- LaIrIn2 [Cmcm], (001) surface, 4.1 Å film: r2SCAN+SOC work function 3.85 eV
- Cu2SiSe4 [I-42m], (101) surface, 14.2 Å film: WC work function 5.54 eV
- IrTi4Zr [C2/m], (100) surface plane, thickness t = 12.1 Å: HSE06 hybrid DFT work function 3.50 eV
- CuNi [I41/amd], (001) surface plane, thickness t = 8.7 Å: r2SCAN meta-GGA (remark: doubtful) work function 4.81 eV
- PdScSi [Pnma], (001) surface plane, thickness t = 7.5 Å: r2SCAN+SOC work function 3.43 eV
- NiWTi2 [P4/mmm], (110) surface plane, thickness t = 10.9 Å: HSE06 hybrid DFT work function 4.38 eV
- CrNi2 [I4/mmm], (001) surface, 21.3 Å film: MVS work function 4.48 eV
- Pd6Ca2Sb3 [P-62m], (10-10) surface plane, thickness t = 13.2 Å: DFT (PBEsol) work function 3.94 eV
- Ti4Al5 [I4/mmm], (110) surface, 18.3 Å film: r2SCAN meta-GGA work function 4.43 eV
- GaZnPdRu [F-43m], (110) surface plane, thickness t = 8.5 Å: DFT (PBEsol) work function 4.79 eV
- Al4Ga4Mg5 [I4/m], (100) surface plane, thickness t = 7.7 Å: DFT-LDA work function 3.99 eV
- BaRhIrSn2 [I-4m2], (100) surface, 8.9 Å film: r2SCAN meta-GGA work function 3.80 eV